First-principles data

Within DFT (r2SCAN), Ni5Te in P-62m is found to have an average Ni Bader charge of -0.02 e and an average Te Bader charge of 0.10 e.
Within DFT (r2SCAN), the yttrium scandium arsenide YSc₅As₆ in C2/m is found to have an average Y Bader charge of 1.79 e, an average Sc Bader charge of 1.68 e and an average As Bader charge of -1.70 e.
LaZrRh in P4/nmm was studied in DFT (r2SCAN), where its average La Bader charge equals 1.05 e, its average Zr Bader charge equals 1.28 e and its average Rh Bader charge equals -2.33 e.
intermetallic Mg₃Co₂Ga in Fd-3m was studied in DFT (r2SCAN), where its average Mg Bader charge equals 1.42 e, its average Co Bader charge equals -1.83 e and its average Ga Bader charge equals -0.60 e.
Within DFT (r2SCAN), intermetallic WFe₂ in Fd-3m is found to have an average W Bader charge of 0.24 e and an average Fe Bader charge of -0.12 e.
Within DFT (r2SCAN), Mn2Pd5Sb in Pbam is found to have an average Mn Bader charge of 0.94 e, an average Pd Bader charge of -0.46 e and an average Sb Bader charge of 0.40 e.
Within DFT (r2SCAN), the barium magnesium palladium germanide Ba₂MgPd₄Ge₃ in P-4m2 is found to have an average Ba Bader charge of 1.25 e, an average Mg Bader charge of 1.48 e, an average Pd Bader charge of -0.87 e and an average Ge Bader charge of -0.17 e.
the silver titanium selenide AgTi₄Se₈ in F-43m was studied in DFT (r2SCAN), where its average Ag Bader charge equals 0.36 e, its average Ti Bader charge equals 1.71 e and its average Se Bader charge equals -0.90 e.
Within r²SCAN+rVV10, BiSbS₃ in C2/m is found to have an average Bi Bader charge of 1.36 e, an average Sb Bader charge of 1.22 e and an average S Bader charge of -0.86 e.
the potassium rhodium fluoride KRhF₆ in R-3 was studied in DFT (r2SCAN), where its average K Bader charge equals 0.93 e, its average Rh Bader charge equals 2.28 e and its average F Bader charge equals -0.54 e.
Within DFT (r2SCAN), intermetallic CaZrPt in P4/nmm is found to have an average Ca Bader charge of 1.35 e, an average Zr Bader charge of 1.43 e and an average Pt Bader charge of -2.78 e.
Within DFT (r2SCAN), the zirconium tungsten silicide Zr₂W₃Si₄ in Pnma is found to have an average Zr Bader charge of 1.49 e, an average W Bader charge of 0.10 e and an average Si Bader charge of -0.82 e.
Within DFT (r2SCAN), intermetallic Fe₃Rh₁₂Zn in P4/mmm is found to have an average Fe Bader charge of 0.79 e, an average Rh Bader charge of -0.24 e and an average Zn Bader charge of 0.53 e.
MgHg2 in I4/mmm was studied in DFT (r2SCAN), where its average Mg Bader charge equals 1.55 e and its average Hg Bader charge equals -0.78 e.
Within DFT (r2SCAN), the lithium calcium yttrium sulfide LiCaYS₃ in C2/m is found to have an average Li Bader charge of 0.89 e, an average Ca Bader charge of 1.55 e, an average Y Bader charge of 2.02 e and an average S Bader charge of -1.49 e.
Within DFT (r2SCAN), BaAg2GaS4 in I222 is found to have an average Ag Bader charge of 0.45 e, an average Ba Bader charge of 1.51 e, an average Ga Bader charge of 1.31 e and an average S Bader charge of -0.93 e.
the sodium thallium cobalt bromide Na₃Tl₃CoBr₈ in R-3m was studied in r²SCAN+U+rVV10, where its average Na Bader charge equals 0.87 e, its average Tl Bader charge equals 0.67 e, its average Co Bader charge equals 1.16 e and its average Br Bader charge equals -0.73 e.
Within DFT (r2SCAN), the scandium titanium arsenide Sc₃TiAs₄ in Cmmm is found to have an average Sc Bader charge of 1.65 e, an average Ti Bader charge of 1.55 e and an average As Bader charge of -1.62 e.
Within DFT (r2SCAN), the lithium protactinium selenide LiPa₅Se₈ in I-4 is found to have an average Li Bader charge of 0.91 e, an average Pa Bader charge of 1.80 e and an average Se Bader charge of -1.24 e.
Within r²SCAN+rVV10, the rubidium sodium copper arsenide Rb₂Na₃CuAs₂ in P6₃/mmc is found to have an average Rb Bader charge of 0.69 e, an average Na Bader charge of 0.79 e, an average Cu Bader charge of -0.45 e and an average As Bader charge of -1.65 e.
Within r²SCAN+rVV10, RbTlHg2Cl6 in C2/c is found to have an average Rb Bader charge of 0.87 e, an average Tl Bader charge of 0.72 e, an average Hg Bader charge of 0.91 e and an average Cl Bader charge of -0.57 e.
Within DFT (r2SCAN), intermetallic Sr₂RhPtIn₄ in Amm2 is found to have an average Sr Bader charge of 1.36 e, an average Rh Bader charge of -1.19 e, an average Pt Bader charge of -1.50 e and an average In Bader charge of -0.01 e.
Within DFT (r2SCAN), tetragonal CePdAl₃ is found to have an average Ce Bader charge of 1.43 e, an average Pd Bader charge of -2.93 e and an average Al Bader charge of 0.50 e.
Within r²SCAN+rVV10, Na3YI6 in C2 is found to have an average Na Bader charge of 0.86 e, an average Y Bader charge of 1.99 e and an average I Bader charge of -0.76 e.
Ba₂V₂OSe₂F₂ in I4/mmm was studied in DFT (r2SCAN), where its average Ba Bader charge equals 1.58 e, its average V Bader charge equals 1.30 e, its average O Bader charge equals -1.43 e, its average Se Bader charge equals -1.31 e and its average F Bader charge equals -0.85 e.
Within DFT (r2SCAN), intermetallic MgAu₂In₂ in Pmmn is found to have an average Mg Bader charge of 1.61 e, an average Au Bader charge of -1.32 e and an average In Bader charge of 0.51 e.
ZrTiCo₂Ir₂Zn₂ in P-4m2 was studied in DFT (r2SCAN), where its average Zr Bader charge equals 1.65 e, its average Ti Bader charge equals 1.51 e, its average Co Bader charge equals -0.24 e, its average Ir Bader charge equals -1.59 e and its average Zn Bader charge equals 0.25 e.
Within DFT (r2SCAN), Y2PtAu in Amm2 is found to have an average Y Bader charge of 1.74 e, an average Pt Bader charge of -1.87 e and an average Au Bader charge of -1.62 e.
MgCoCl4·8H2O in P-1 was studied in r²SCAN+U+rVV10, where its average Mg Bader charge equals 1.78 e, its average Co Bader charge equals 1.36 e, its average O Bader charge equals -1.26 e, its average H Bader charge equals 0.62 e and its average Cl Bader charge equals -0.73 e.
Within DFT (r2SCAN), intermetallic NbPd₃Pt₄ in I4/mmm is found to have an average Nb Bader charge of 1.74 e, an average Pd Bader charge of -0.02 e and an average Pt Bader charge of -0.42 e.
intermetallic MgNi₂Ga₅ in Immm was studied in DFT (r2SCAN), where its average Mg Bader charge equals 1.57 e, its average Ni Bader charge equals -0.92 e and its average Ga Bader charge equals 0.05 e.
Ca3Ru4Ga4 in I-43m was studied in DFT (r2SCAN), where its average Ca Bader charge equals 1.39 e, its average Ru Bader charge equals -0.80 e and its average Ga Bader charge equals -0.24 e.